According to r2SCAN+U, at the ground state's structure, Al2CaHf2MgO12Y2 (space group No. 122) has a Ce(III) 5d level depth below E_C (est.) of 0.84 eV.